Computed values

isolated Ti⁰–Bi⁰ atom pair, lowest-lying state found, unrestricted orbitals; scalar-relativistic r²SCAN; spin-squared expectation value ⟨S²⟩ at 1.3 Å: 3.79; spin-squared expectation value ⟨S²⟩ at 1.4 Å: 3.79; spin-squared expectation value ⟨S²⟩ at 1.5 Å: 3.79; spin-squared expectation value ⟨S²⟩ at 1.6 Å: 3.78; spin-squared expectation value ⟨S²⟩ at 1.8 Å: 3.79; spin-squared expectation value ⟨S²⟩ at 2 Å: 3.82
FeF2(CO)3⁻ formation from gaseous FeF2(CO)4 by electron-induced dipolar dissociation with loss of CO⁺; B2GP-PLYP-D3(BJ)//ωB97X-D3(BJ) (remark: not checked against measurements; a ground state's spin is unsure; spin-contaminated); thermodynamic threshold (T = 0 K): 11.94 eV
gaseous RuMeF3, name: trifluoro(methyl)ruthenium; r²SCAN-D4//ωB97X-D3(BJ) (remark: not checked against measurements; a ground state's spin is unsure; lacks the spin-orbit correction); adiabatic ionization potential with rearrangement of the cation: 10.19 eV
monoclinic HfO2, Hf-site Zr complexed with interstitial O, net charge 0, at the O lattice position having 3 Hf atoms 2.04 to 2.14 Å away; r2SCAN; atoms-in-molecules (AIM) charge of one oxygen atom 1.1 Å from the defect's center: -0.71 e; atoms-in-molecules (AIM) charge of one oxygen atom 1.6 Å from the defect's center: -0.71 e; atoms-in-molecules (AIM) charge of one oxygen atom 2.0 Å from the defect's center: -1.28 e; atoms-in-molecules (AIM) charge of one oxygen atom 2.2 Å from the defect's center: -1.29 e; atoms-in-molecules (AIM) charge of one oxygen atom 2.4 Å from the defect's center: -1.36 e; atoms-in-molecules (AIM) charge of one hafnium atom 2.7 Å from the defect's center: 2.65 e
migration of Pd atoms along the symmetric Σ7 [-111] tilt grain boundary on the (321) plane in fcc Au; PBEsol (remark: the same calculation in r2SCAN missed its lab check); Ea along [-111], with any defect formation energy included: 1.06 eV
alpha-ThSi2-type LaSi2, r2SCAN-optimized geometry; r²SCAN + SOC + Boltzmann transport with a constant relaxation time (remark: the same calculation in r2SCAN missed its lab check on Hall coefficients for a constant mean free path); ordinary RH (B ∥ a, B → 0, 295 K): -2.54 ×10⁻¹⁰ m³/C; ordinary weak-field Hall coefficient at 295 K with the field along the c axis (negative for electron-like carriers): 0.995 ×10⁻¹⁰ m³/C; 295 K ordinary Hall coeff. (low field, avg. over directions, − for electrons, + for holes): -1.36 ×10⁻¹⁰ m³/C
COF2 on hydroxylated α-Al2O3(0001) with 15.3 bridging OH per nm², intact molecule, surface coverage 0.73 nm^-2; r²SCAN+rVV10; net Bader charge of the adsorbate: -0.07 e; vacuum-level change caused by the adsorbate: 0.13 eV
the gas-phase reaction MoCl(NH2)4 → MoCl(NH2)3 + NH2; ωB97M(2)//PBE0-D3(BJ) (remark: not checked against measurements; a ground state's spin is unsure); bond dissociation energy at 298 K (as an enthalpy): 272.4 kJ/mol
bcc W, substitutional Pd; PBEsol (remark: this method missed its lab check); relaxation volume: -0.6 Å^3; biaxial strain coefficient of the formation energy, (110) plane, tensile strain positive: 15 meV/%; dE_f/dε (uniaxial stress ∥ [100], tensile ε > 0): 6 meV/%
low quartz (SiO2), Si-site Ge complexed with O-site N, charge 0, spin 1/2, about C1 symmetry, nucleus: O with 2 Si at 1.61 Å, 2.67 Å from the atom with the most spin; r²SCAN on HSE06 geometries; nuclear quadrupole coupling constant of ¹⁷O: -4.95 MHz; spin-up minus spin-down electron count in the atom's Voronoi cell: 0.042 electrons
clean Mo(110) surface, Cl atom (bonded to 3 Mo of the surface; one of 4 alike) of reacted Si2Cl6 (split into 2 × ClSi (on Mo) and 4 × Cl (on Mo)), at a coverage of 0.89/nm²; RPBE ΔSCF on r²SCAN+rVV10 geometries (remark: not checked against measurements; other products may be lower); Cl 2p3/2 binding energy shift relative to Cl bonded to Si in gas-phase Si2Cl6 (work function of the adsorbate-free surface added): -2.60 eV
C2H5_ads → C2H4_ads + H_ads on silicon-terminated Mo3Si(110); optB88-vdW//rev-vdW-DF2 (remark: not checked against measurements); surface reaction energy ΔE, each adsorbate in its own cell: 0.80 eV
isolated Ar⁰–Sr⁰ atom pair, lowest electronic state found, positive when Sr carries the partial positive charge; scalar-relativistic r²SCAN; μ at 0.25 Å separation: 1.65 D; μ at 0.3 Å separation: 0.76 D; μ at 0.35 Å separation: -0.02 D; μ at 0.4 Å separation: 0.26 D; μ at 0.45 Å separation: 0.11 D; μ at 0.5 Å separation: 0.55 D
beta-Ga2O3 (C2/m, no. 12), H at an interstitial site complexed with H at an interstitial site, energetically preferred configuration in each charge state; DD-r²SCAN (remark: not checked against measurements); Ω_rel at q = 0: 6.7 Å^3; slope of the defect formation energy versus biaxial strain in the (001) plane (tensile positive) for charge state 0: -138 meV/%; dE_f/dε (uniaxial stress ∥ [100], tensile ε > 0, q = 0): -62 meV/%
metal–insulator–metal stack of o-Hf0.5Zr0.5O2 with W(001) as both electrodes, O atom (bonded to 2 Hf at 2.03 to 2.08 Å and 1 W at 2.04 Å; 2.1 Å into the orthorhombic Hf0.5Zr0.5O2 from the electrode's outer plane that the polarization points towards) in a stack; PBEsol ΔSCF on r²SCAN geometries (remark: atoms' shifts narrowly missed their lab check; one small model of the interface; the oxide's binding energies are probably too high); Fermi-level-referenced O 1s binding energy (calibrated with one measured line): 531.10 eV
amorphous organosilica (SiCOH) with a quarter of its siloxane linkages replaced by Si-CH2-Si (represented by Si32C16O48H32), one Ar atom; r²SCAN on r²SCAN+rVV10 geometries (remark: not checked against measurements; the glass is a bond-switching model); activation energy for permeation, from the gas phase to the top of the easiest path through the glass (median of 5 cells): 0.85 eV; median diffusion barrier over 5 cells (highest point on the lowest-barrier path through the glass, relative to the lowest-energy site): 0.90 eV
tetragonal (P42/nmc) ZrO2 with Ti on 12.5% of the cation sites, clamped to the polar phase's (111) plane at -2% biaxial strain, in its own lowest orientation, one quasi-random Zr28Ti4O64 cell; r2SCAN (remark: not checked against measurements; the tetragonal cell is distorted, and is tetragonal only on average); tr(ε∞)/3: 5.18
wurtzite ZnO, O-site F, charge +1, C3v symmetry, atom: the defect's F, with 4 Zn as neighbours; RPBE at r²SCAN's lattice; highest single-atom vibrational wavenumber with all other atoms frozen: 262 cm^-1
SiH2I2 adsorbed on Si(100)-(2×1), with one Cl on each dimer atom, coverage 0.85 per nm², intact; r²SCAN+rVV10 (remark: at best metastable, as a reacted form is lower in r2SCAN+rVV10); net Bader charge of the adsorbate: 0.03 e; vacuum-level change caused by the adsorbate: 0.04 eV
single N atom inserted into amorphous WN, in one cell, at the highest saddle of the easiest endless path, with nearby atoms N 1.75, W 1.86, W 1.93 Å away; r2SCAN (remark: a learned potential made the glass); q_Bader(N): -0.82 e; partial atomic volume Ω_N (rough estimate): 5.1 Å^3; maximum host-atom displacement (W atom): 0.36 Å
amorphous In-Ga-Zn oxide (In:Ga:Zn = 2:1:2), In atom (bonded to 6 O; 2.38 Å from the defect) at interstitial H (charge -1; as a hydroxyl; nearest metals Ga at 2.3 Å, In at 2.4 Å, Zn at 2.7 Å, In at 2.7 Å and Zn at 2.8 Å); LAK on r²SCAN geometries (remark: such values missed their lab check, which had only other elements; a learned potential made the glass; it may ionize in a larger cell; metals trap two of the electrons, and in HSE06 such forms are almost never as stable as charge +1); ¹¹⁵In quadrupolar coupling constant C_Q: 235 MHz
amorphous phase of InGaZnO4 (3 K/ps quench), O atom (bonded to 2 Ga and 1 Zn; 3.12 Å from the defect) at an O vacancy holding one H (charge -1; as H on metal; the missing O was bonded to 2 Ga and 1 Zn; nearest metals Ga at 1.6 Å, Zn at 1.7 Å, Ga at 2.1 Å, Ga at 3.1 Å and Zn at 3.5 Å); LAK on r²SCAN geometries (remark: such values missed their lab check; a learned potential made the glass; it may ionize in a larger cell; metals trap two of the electrons, and in HSE06 such forms are almost never as stable as charge +1); NQCC C_Q for ¹⁷O: 5.09 MHz
cubic Ir (Fm-3m, no. 225), freestanding 3-nm-thick (110)-oriented thin film, 22 ML thick; RPBE on rescaled r²SCAN geometries (remark: not checked against measurements); energy per atom relative to the bulk crystal at 0 K: 0.159 eV atom⁻¹; (E − E_bulk)/A at 0 K (A the nominal surface area): 2.62 J m-2
otherwise H-terminated Si(001)-(2×1), reaction GeH3* + H* → GeH2* + H2(g) (elimination from an adsorbed fragment; the group's H leaves with the other site's H) at the two atoms of one dimer (Ge-GeH3 and Ge-H), cell cross-section 2.36 nm² parallel to the surface; r²SCAN+rVV10 (remark: not checked against measurements); reaction energy to separated products at the most favorable site found: 1.10 eV
amorphous In2O3, In atom (neighbours O at 2.09, 2.14, 2.19, 2.19 and 2.64 Å; H at 1.85 Å; nearest metal In at 3.12 Å; 1.85 Å from the defect) at an O vacancy holding one H (charge +1; as H on metal; the missing O was bonded to 3 In; nearest metals In at 1.6 Å, In at 2.2 Å, In at 2.4 Å, In at 3.1 Å and In at 3.8 Å); HSE06 ΔSCF on r²SCAN geometries (remark: not checked against measurements; a learned potential made the glass; includes a lasting rearrangement of the glass; without the cell's charged background, about 0.2 eV higher per unit of positive charge); XPS chemical shift ΔEb of the In 3d level relative to its mean in the defect-free film: 0.24 eV
gas-phase dissociative electron attachment e⁻ + MoOCl(OMe) → MoCl(OMe) + O⁻; PBE0-D3(BJ)//ωB97X-D3(BJ) (remark: not checked against measurements); thermodynamic threshold (T = 0 K): 5.14 eV
Pd_6 cluster adsorbed on Cu(100), most stable flat-lying geometry; r²SCAN+rVV10; shortest intracluster Pd–Pd distance: 2.66 Å; closest contact with a surface Cu atom: 2.47 Å; overall charge state of the cluster from Bader charge analysis: -1.24 e; cluster net spin magnetic moment from Hirshfeld analysis: 0.0 μB; E_adh, frozen free-cluster reference (positive = bound): 16.07 eV
gaseous SiFBr2I, name: dibromofluoroiodosilane; ωB97M-V//ωB97X-D3(BJ); cation relaxation energy (E_relaxed − E_neutral geometry): -0.36 eV
free-standing ZrO2 slab (parent phase: monoclinic P21/c, orientation: (111), cation layers: 5), 2 H2O(ads) per side per cell, cell area 49 Å²; r²SCAN+rVV10 (remark: not checked against measurements; sensitive to the arrangement of H; the k-mesh can miss a band edge); depth of the bulk conduction band minimum below the mean vacuum level of the two faces: 2.71 eV
amorphous indium gallium zinc oxide with an atomic ratio of In:Ga:Zn = 2:1:1, Zn atom (bonded to 4 O; 3.80 Å from the defect) at interstitial H (charge -1; as H on metal; nearest metals Zn at 1.7 Å, In at 2.0 Å, Ga at 2.7 Å, In at 3.2 Å and In at 3.3 Å); LAK on r²SCAN geometries (remark: such values missed their lab check; a learned potential made the glass; usually not the lowest form at this charge); C_Q(⁶⁷Zn): 17.5 MHz
molecular O2 at an interstitial site in a-In-Zn-O (In:Zn atomic ratio 1:1), at a site beside a void where it rests at charge 0 as a triplet O2 molecule, with O bonded to Zn at 2.39 Å, and O bonded to Zn at 2.46 Å; HISS (remark: a learned potential made the glass; not checked against measurements, and a related check on crystals missed; one site in one model; includes a lasting rearrangement of the glass); U_eff: 0.62 eV
vapor-phase ligand metathesis of AlH(CH3)2 with AlI3 giving AlH(CH3)I and Al(CH3)I2; CCSD(T)//ωB97X-D3(BJ) (remark: not checked against measurements); ΔrH(298 K): -24.4 kJ/mol